{"compound": "URh6Sn", "space_group": "P4/mmm, #123", "system": "(111) slab", "method": "DFT-r2SCAN", "surface energy γ [J/m²]": 1.9}
{"compound": "TbCoSi3", "space_group": "I4mm, #107", "system": "(100) slab, non-spin-polarized", "method": "DFT-r2SCAN", "surface energy γ [J/m²]": 1.4}
{"compound": "CsBaSiTe3", "space_group": "C2/m", "system": "(110) surface", "method": "DFT-r2SCAN", "surface energy γ [J/m²]": 0.2}
{"compound": "NaSr3SiS3", "space_group": "Pban, #50", "system": "(021) slab", "method": "DFT-r2SCAN", "surface energy γ [J/m²]": 0.5}
{"compound": "Ta2Ir2GaAs", "space_group": "I-42d", "system": "(111) surface", "method": "DFT-r2SCAN", "remark": "may be polar", "surface energy γ [J/m²]": 2.4}
{"compound": "Sr2TiGeO6", "space_group": "P4/mmm, #123", "system": "(001) slab, a different cut", "method": "DFT-r2SCAN", "surface energy γ [J/m²]": 1.4}
{"compound": "HfZrRu4Si2", "space_group": "P4/mmm, #123", "system": "(112) slab", "method": "DFT-r2SCAN", "surface energy γ [J/m²]": 2.3}
{"compound": "Y2AuAlO5", "space_group": "P-6m2", "system": "(10-10) surface", "method": "DFT-r2SCAN", "remark": "may be polar", "surface energy γ [J/m²]": 1.0}
{"compound": "hcp Xe", "system": "(20-23) slab", "method": "r2SCAN+rVV10", "surface energy γ [J/m²]": 0.1}
{"compound": "HfCoP", "space_group": "Pnma", "system": "(013) surface, no spin", "method": "DFT-r2SCAN", "surface energy γ [J/m²]": 2.2}
{"compound": "SrLa8Zr7N16", "space_group": "P1, #1", "system": "(001) slab", "method": "DFT-r2SCAN", "surface energy γ [J/m²]": 1.2}
{"compound": "WMoO6", "space_group": "Pc, #7", "system": "(010) slab", "method": "DFT-r2SCAN", "surface energy γ [J/m²]": 0.3}
{"compound": "MgNi4As2", "space_group": "P4_2/mnm, #136", "system": "(111) slab, non-spin-polarized", "method": "DFT-r2SCAN", "surface energy γ [J/m²]": 1.2}
{"compound": "eta2-CuAl", "space_group": "C2/m, #12", "system": "(001) slab", "method": "DFT-r2SCAN", "surface energy γ [J/m²]": 1.5}
{"compound": "KBiO3", "space_group": "P6_322, #182", "system": "(0001) slab", "method": "DFT-r2SCAN", "surface energy γ [J/m²]": 0.2}
{"compound": "Mg8Zn3GaSe12", "space_group": "Cm", "system": "(31-3) surface", "method": "DFT-r2SCAN", "surface energy γ [J/m²]": 0.5}
{"compound": "TlNbO3", "space_group": "Fd-3m", "system": "(311) surface", "method": "DFT-PBEsol", "surface energy γ [J/m²]": 0.8}
{"compound": "Zr2Ir6B", "space_group": "Fm-3m", "system": "(111) surface", "method": "DFT-r2SCAN", "surface energy γ [J/m²]": 2.6}
{"compound": "La3CSb", "space_group": "P6_3/mmc, #194", "system": "(21-30) slab", "method": "DFT-r2SCAN", "surface energy γ [J/m²]": 0.6}
{"compound": "Ag5Al", "space_group": "P-62m, #189", "system": "(21-30) slab", "method": "DFT-r2SCAN", "surface energy γ [J/m²]": 1.0}
{"compound": "LaPdSe", "space_group": "P6_3/mmc, #194", "system": "(10-14) slab", "method": "DFT-PBEsol", "surface energy γ [J/m²]": 0.7}
{"compound": "CoMnN2", "space_group": "I-42d", "system": "(112) surface", "method": "DFT-r2SCAN", "surface energy γ [J/m²]": 1.4}
{"compound": "wurtzite BN", "system": "(11-20) slab", "method": "r2SCAN+rVV10", "surface energy γ [J/m²]": 2.7}
{"compound": "Zr4Ge3Si5", "space_group": "I-4m2, #119", "system": "(001) slab", "method": "DFT-r2SCAN", "surface energy γ [J/m²]": 1.3}
{"compound": "CsCuWTe4", "space_group": "I-4, #82", "system": "(130) slab", "method": "DFT-r2SCAN", "surface energy γ [J/m²]": 0.1}
{"compound": "RhVO4", "space_group": "Cmcm, #63", "system": "(010) slab", "method": "DFT-r2SCAN", "surface energy γ [J/m²]": 1.3}
{"compound": "CoPt2O", "space_group": "C2/m", "system": "(111) surface", "method": "DFT-r2SCAN", "surface energy γ [J/m²]": 1.4}
{"compound": "Ta8CuAu3", "space_group": "P4/mmm, #123", "system": "(103) slab", "method": "DFT-r2SCAN", "surface energy γ [J/m²]": 2.3}
{"compound": "Mg3BeGa5", "space_group": "P321, #150", "system": "(11-22) slab", "method": "DFT-r2SCAN", "surface energy γ [J/m²]": 0.9}
{"compound": "TaNb2N3", "space_group": "P-6m2, #187", "system": "(20-23) slab", "method": "DFT-r2SCAN", "surface energy γ [J/m²]": 3.0}
{"compound": "Ni2TaAl", "space_group": "Fm-3m", "system": "(110) surface, no spin", "method": "DFT-r2SCAN", "surface energy γ [J/m²]": 2.2}
{"compound": "Sb2SeBr4", "space_group": "P1, #1", "system": "(101) slab", "method": "r2SCAN+rVV10", "surface energy γ [J/m²]": 0.2}